Calculated properties

- tetragonal Ga₆Zn₂Ba [P4/mmm, #123], Ge-for-Ga substitution (Ge(Ga)) (10-fold site), 1 of 24 replaced: HSE06 density of states N(E) averaged over approximately EF ± 0.4 eV 0.298 states/eV per atom
- Sr2TiAlO6 [Fm-3m]: HSE06 density of states N(E) averaged over approximately EF ± 0.4 eV 0.351 states/eV per atom
- HfPd14Ag [P4/mmm], neutral Hf-on-Pd antisite (site 2 of 5), 32-atom cell: r2SCAN (remark: doubtful) density of states N(E) averaged over approximately EF ± 0.4 eV 0.871 states/eV per atom
- monoclinic WNb₂Zr₂C₅ [Cm, #8], Ti-for-Zr substitution (Ti(Zr)) (site 2 of 2), 1 of 6 replaced: HSE12 density of states N(E) averaged over approximately EF ± 0.4 eV 0.221 states/eV per atom
- A15 SnV₃, Ag-for-vanadium substitution (Ag(V)), 1 of 24 replaced: r²SCAN+SOC density of states N(E) averaged over approximately EF ± 0.4 eV 1.019 states/eV per atom
- tetragonal Zn₂WTi₅ [I4/mmm, #139]: r²SCAN+SOC density of states N(E) averaged over approximately EF ± 0.4 eV 1.205 states/eV per atom
- orthorhombic Al₄GaPt [Fddd, #70]: HSE06 (remark: doubtful) density of states N(E) averaged over approximately EF ± 0.4 eV 0.215 states/eV per atom
- tetragonal Al₄Co [I4/mmm, #139], Si-for-Al substitution (Si(Al)) (12-fold site), 1 of 36 replaced: LDA density of states N(E) averaged over approximately EF ± 0.4 eV 0.457 states/eV per atom
- Ti6Pt7Al16 [Fm-3m], Pb substituting for Al (13-fold site), 1 in 16: optB88-vdW density of states N(E) averaged over approximately EF ± 0.4 eV 0.367 states/eV per atom
- monoclinic Ti₂WHfO₈ [C2/m, #12], neutral Li interstitial (Liᵢ), simulation box of 36 atoms: r2SCAN (remark: doubtful) density of states N(E) averaged over approximately EF ± 0.4 eV 0.293 states/eV per atom, spin polarization near EF 74.75 %, total magnetization of the cell 6.999 Bohr magnetons
- trigonal AlCu₆Y₂ [P3̄m1, #164]: MVS density of states N(E) averaged over approximately EF ± 0.4 eV 0.455 states/eV per atom
- RhAgTe4 [P2/m], Cu substituting for Ag, 1 in 4: HSE06 density of states N(E) averaged over approximately EF ± 0.4 eV 0.253 states/eV per atom
- trigonal AlAgY [P31m, #157], Pb-for-Ag substitution (Pb(Ag)) (next to 6 Al and 3 Y), 1 of 9 replaced: r2SCAN density of states N(E) averaged over approximately EF ± 0.4 eV 0.444 states/eV per atom
- tetragonal V₂TaTiGe₂ [P4mm, #99], Sc-for-Ta substitution (Sc(Ta)), 1 of 4 replaced: PBEsol density of states N(E) averaged over approximately EF ± 0.4 eV 0.523 states/eV per atom
- orthorhombic Ta₂ZrC₃ [Immm, #71], neutral C vacancy (V(C)) (site 2 of 2), simulation box of 30 atoms: PBEsol density of states N(E) averaged over approximately EF ± 0.4 eV 0.288 states/eV per atom
- tetragonal Mo₇Ta [P4/mmm, #123]: PBEsol density of states N(E) averaged over approximately EF ± 0.4 eV 0.533 states/eV per atom
- tetragonal NiRu₂Ti [P4/mmm, #123]: WC density of states N(E) averaged over approximately EF ± 0.4 eV 0.982 states/eV per atom
- CrPt2Al4 [C2/m]: PBEsol density of states N(E) averaged over approximately EF ± 0.4 eV 0.237 states/eV per atom, largest on-site spin moment 2.827 Bohr magnetons
- tetragonal Ti₅Ba₂O₉ [P4/mmm, #123], neutral Ba vacancy (V(Ba)), simulation box of 32 atoms: HSE12s density of states N(E) averaged over approximately EF ± 0.4 eV 0.229 states/eV per atom
- tetragonal InFe₂Zr₂ [P4/mbm, #127], Ta-for-Zr substitution (Ta(Zr)), 1 of 12 replaced: HSE06 density of states N(E) averaged over approximately EF ± 0.4 eV 0.459 states/eV per atom, spin polarization near EF -0.29 %, total magnetization of the cell 26.43 Bohr magnetons, largest on-site spin moment 3.080 Bohr magnetons
- orthorhombic Pt₅Ba₈ [Amm2, #38], neutral Ba vacancy (V(Ba)) (9-fold site), simulation box of 26 atoms: HSE06 density of states N(E) averaged over approximately EF ± 0.4 eV 0.504 states/eV per atom
- YZrZn4 [F-43m], neutral Zn vacancy, 24-atom cell: HSE06 density of states N(E) averaged over approximately EF ± 0.4 eV 0.748 states/eV per atom
- monoclinic Co₄WV₃Ge₄ [Pm, #6]: SOGGA density of states N(E) averaged over approximately EF ± 0.4 eV 0.874 states/eV per atom
- tetragonal Zr₂Si (dizirconium silicide) [I4/mcm, #140]: OFR2 density of states N(E) averaged over approximately EF ± 0.4 eV 0.578 states/eV per atom